Simulation summary

According to PBEsol, tetragonal PdCoPt3Ni3 (#115) has a formation energy per atom of -0.05 eV/atom.
At the PET-OMAD-S (machine-learned potential) level, PbS (Fm-3m) (on the lattice of PbSe) shows a compression modulus of 37 GPa. In the lab, unstrained PbS (Fm-3m) shows a bulk modulus of 52.8 GPa.